At the r2SCAN level, Sc3Pd5 (No. 63) shows a bulk modulus B of 131 GPa.
At the r²SCAN+rVV10 level, Ti3GeO8 (No. 71) shows a bulk modulus B of 244 GPa.
At the r2SCAN level, Y8ThN6 (R-3) shows a bulk modulus B of 103 GPa.
At the r²SCAN+rVV10 level, beta-Na2S2 (P63/mmc) shows a bulk modulus B of 30 GPa.